Simulation summary

We ran rVV10 on VNbS4 (P-6m2) and found that its net moment is 0.19 μB/atom.